crystal & symmetry & theory & result \\
\hline
AgC$_{2}$N$_{5}$ & No. 14 & r2SCAN shifted to the HSE06 gap & refractive index at 589 nm approximately along c* 1.67; RI at 589 nm (along b) 1.85; index of refraction at 589 nm along a principal axis tilted 5° from a 2.23 \\
AgBr$_{5}$CaTl$_{2}$ & No. 36 & r2SCAN+rVV10 shifted to the HSE06 gap & a-axis refractive index at 589 nm 2.16; RI at 589 nm (along b) 2.15; index of refraction for c-polarized light (589 nm) 2.13 \\
Br$_{12}$Cu$_{5}$Li & No. 12 & r2SCAN+rVV10 shifted to the HSE06 gap & index of refraction at 589 nm along a principal axis tilted 23° from a 1.96; principal refractive index at 589 nm (29° from b) 2.50; n at 589 nm along the indicatrix axis 29° from the crystallographic c axis 2.51 \\
MgFeV(P2O7)2 & P1 & r2SCAN+U shifted to the HSE06 gap & principal refractive index at 589 nm (16° from b) 1.70; n at 589 nm along the indicatrix axis 26° from the crystallographic c axis 1.74; index of refraction at 589 nm along a principal axis tilted 33° from a 1.78 \\
C$_{11}$H$_{13}$N$_{3}$O$_{3}$ & No. 2 & r2SCAN+rVV10 shifted to the HSE06 gap & n at 589 nm along the indicatrix axis 34° from the crystallographic c axis 1.67; principal refractive index at 589 nm (29° from b) 1.70; index of refraction at 589 nm along a principal axis tilted 33° from a 1.87 \\
AlB$_{5}$Li$_{2}$O$_{10}$ & No. 14 & r2SCAN shifted to the HSE06 gap & index of refraction for c-polarized light (589 nm) 1.53; a-axis refractive index at 589 nm 1.54; RI at 589 nm (along b) 1.58 \\
AlAsO$_{6}$V & No. 102 & r2SCAN+U shifted to the HSE06 gap & ordinary refractive index at 589 nm 2.17; index of refraction for c-polarized light (589 nm) 2.31 \\
NaTl2TiBr6 & P-1 & r2SCAN+U+rVV10 shifted to the HSE06 gap & n at 589 nm along the indicatrix axis 41° from the crystallographic c axis 2.08; principal refractive index at 589 nm (22° from b) 2.10; index of refraction at 589 nm along a principal axis tilted 21° from a 2.13 \\
Br$_{7}$Ce$_{2}$Cs & No. 62 & r2SCAN+U shifted to the HSE06 gap & a-axis refractive index at 589 nm 1.74; RI at 589 nm (along b) 1.77; index of refraction for c-polarized light (589 nm) 1.77 \\
K4(H3AsO4)(HSO4)2(SO4) & P-1 & r2SCAN shifted to the HSE06 gap & n at 589 nm along the indicatrix axis 38° from the crystallographic c axis 1.51; index of refraction at 589 nm along a principal axis tilted 37° from a 1.53; principal refractive index at 589 nm (8° from b) 1.54 \\
CrS$_{3}$Tl$_{2}$ & No. 15 & r2SCAN+rVV10 shifted to the HSE06 gap & index of refraction at 589 nm along a principal axis tilted 30° from a 2.99; n at 589 nm along the indicatrix axis 22° from the crystallographic c axis 3.44; RI (λ = 589 nm, close to the ac-plane normal) 3.55 \\
C$_{10}$H$_{16}$N$_{2}$O$_{7}$ & No. 1 & r2SCAN+rVV10 shifted to the HSE06 gap & n(589 nm) nearly ⊥ bc 1.55; principal refractive index at 589 nm (56° from b) 1.71; n at 589 nm along the indicatrix axis 29° from the crystallographic c axis 1.76 \\
GaBrCl & C2/m & r2SCAN+rVV10 shifted to the HSE06 gap & RI at 589 nm (along b) 1.89; index of refraction at 589 nm for light polarized perpendicular to the ab-plane 1.97; a-axis refractive index at 589 nm 2.11 \\
CsLiMnSe2 & I-4m2 & r2SCAN+rVV10 shifted to the HSE06 gap & ordinary refractive index at 589 nm 2.27; index of refraction for c-polarized light (589 nm) 2.15 \\
CrI$_{4}$Mn & No. 12 & r2SCAN+U+rVV10 shifted to the HSE06 gap & index of refraction at 589 nm along a principal axis tilted 16° from a 2.13; RI at 589 nm (along b) 2.29; n at 589 nm along the indicatrix axis 13° from the crystallographic c axis 2.48 \\
Gd2MgO2Se2 & P42/nmc & r2SCAN shifted to the HSE06 gap & ordinary refractive index at 589 nm 2.43; index of refraction for c-polarized light (589 nm) 2.32 \\
K3U2VTe6 & C2/m & r2SCAN+rVV10 shifted to the HSE06 gap & index of refraction at 589 nm for light polarized perpendicular to the ab-plane 2.56; RI at 589 nm (along b) 2.62; a-axis refractive index at 589 nm 2.82 \\
F$_{5}$MoTl$_{2}$ & No. 15 & r2SCAN+U shifted to the HSE06 gap & refractive index at 589 nm approximately along c* 1.88; index of refraction at 589 nm along a principal axis tilted 8° from a 1.90; RI at 589 nm (along b) 1.93 \\
Ag$_{3}$As$_{2}$O$_{8}$Sc & No. 12 & r2SCAN shifted to the HSE06 gap & RI at 589 nm (along b) 1.97; n at 589 nm along the indicatrix axis 41° from the crystallographic c axis 1.99; index of refraction at 589 nm along a principal axis tilted 37° from a 2.01 \\
FrO$_{8}$RuS$_{2}$ & No. 12 & r2SCAN shifted to the HSE06 gap & index of refraction at 589 nm along a principal axis tilted 20° from a 1.72; n at 589 nm along the indicatrix axis 14° from the crystallographic c axis 1.77; RI at 589 nm (along b) 1.88 \\
F$_{7}$MoNa$_{3}$ & No. 8 & r2SCAN+U shifted to the HSE06 gap & index of refraction at 589 nm along a principal axis tilted 21° from a 1.48; RI at 589 nm (along b) 1.50; n at 589 nm along the indicatrix axis 55° from the crystallographic c axis 1.51 \\
Rb2SrZn2Se4 & C2/m & r2SCAN+rVV10 shifted to the HSE06 gap & n at 589 nm along the indicatrix axis 9° from the crystallographic c axis 2.25; RI at 589 nm (along b) 2.30; n(589 nm) nearly ⊥ bc 2.30 \\
Na5TlSn3 & P21/c & r2SCAN shifted to the HSE06 gap & n at 589 nm along the indicatrix axis 7° from the crystallographic c axis 3.52; RI at 589 nm (along b) 3.51; n(589 nm) nearly ⊥ bc 4.23 \\
HKO$_{4}$RaSi & No. 4 & r2SCAN shifted to the HSE06 gap & index of refraction at 589 nm for light polarized perpendicular to the ab-plane 1.64; RI at 589 nm (along b) 1.65; a-axis refractive index at 589 nm 1.65 \\
Ca$_{2}$GeSe$_{4}$Sn & No. 10 & r2SCAN+rVV10 shifted to the HSE06 gap & refractive index at 589 nm approximately along c* 3.41; RI at 589 nm (along b) 3.62; index of refraction at 589 nm along a principal axis tilted 4° from a 3.63 \\
AlPTe$_{4}$ & No. 112 & r2SCAN+rVV10 shifted to the HSE06 gap & ordinary refractive index at 589 nm 4.20; index of refraction for c-polarized light (589 nm) 4.44 \\
ClI$_{2}$OTa & No. 12 & r2SCAN+rVV10 shifted to the HSE06 gap & refractive index along a* (λ = 589 nm) 2.55; RI at 589 nm (along b) 2.59; index of refraction for c-polarized light (589 nm) 3.13 \\
Ga2BiP & I-42d & r2SCAN+rVV10 shifted to the HSE06 gap & ordinary refractive index at 589 nm 5.29; index of refraction for c-polarized light (589 nm) 4.98 \\
Ge$_{3}$NaSbTe$_{5}$ & No. 160 & r2SCAN+rVV10 shifted to the HSE06 gap & ordinary refractive index at 589 nm 5.50; index of refraction for c-polarized light (589 nm) 8.23 \\
AsCs$_{2}$CuO$_{4}$ & No. 11 & r2SCAN shifted to the HSE06 gap & a-axis refractive index at 589 nm 1.73; index of refraction at 589 nm for light polarized perpendicular to the ab-plane 1.74; RI at 589 nm (along b) 1.79 \\
O$_{21}$S$_{6}$Sb$_{2}$ & No. 2 & r2SCAN+rVV10 shifted to the HSE06 gap & n at 589 nm along the indicatrix axis 43° from the crystallographic c axis 1.75; principal refractive index at 589 nm (42° from b) 1.78; index of refraction at 589 nm along a principal axis tilted 52° from a 1.79 \\
BaCl$_{3}$H & No. 14 & r2SCAN+rVV10 shifted to the HSE06 gap & n(589 nm) nearly ⊥ bc 1.68; RI at 589 nm (along b) 1.72; n at 589 nm along the indicatrix axis 8° from the crystallographic c axis 1.83 \\